DFT results

| compound | system | functional | result |
|---|---|---|---|
| [Ni(C4H4O5)(H2O)5](aq) | octahedral, triplet, ligand bound by 1 carboxyl O, protonated at alcohol O; ligand, in any protonation state: L-malate | ωB97M-V/SMD//B3LYP-D4 with no outer waters | HOMO eigenvalue -9.782 eV; E(LUMO) (may correspond to a diffuse state) 0.585 eV; ΔG_solv (implicit solvent) -241.8 kJ mol⁻¹; molecular electric dipole moment 20.01 D |
| TiN(111), with a full layer of O in the places of the next N, and H on one O in three | etch step *Ti + *OH + HCl(g) → *Ti-Cl + H2O(g) (HCl turning OH into H2O), 0.93 nm² supercell | r2SCAN+rVV10 | ΔZPE of adsorption before reaction 0.03 eV |